{"compound": "melt-quenched amorphous InGaZnO4 (quench rate 270 K/ps)", "system": "O atom (bonded to 2 In, 1 Ga and 1 Zn; 3.95 Å from the defect) at an O vacancy holding two H (charge 0; as two H on metals; the missing O was bonded to 3 Zn; nearest metals Zn at 1.6 Å, Zn at 2.1 Å, Zn at 2.3 Å, Zn at 3.1 Å and In at 3.7 Å)", "method": "r²SCAN", "remark": "not checked against measurements; a learned potential made the glass; with the core hole its sign may differ", "initial-state O 1s core-level shift (CLS) from the mean O binding energy in the defect-free film [eV]": 0.40, "O 1s binding energy shift without final-state effects, relative to the same atom in the absence of the defect [eV]": 0.05}